formula, space group, system, theory, "median phonon group velocity (heat-carrying modes, minimum-κ direction) [km/s]", median lifetime of heat-carrying phonons along the direction of lowest thermal conductivity [ps]
SrGe2O5, Cmce, at 300 K, r²SCAN, 2.1, 5.1